At the BEEF-vdW level, the (101) surface of UCuSb2 (P4/nmm) (7.8 Å film) shows a work function of 4.58 eV.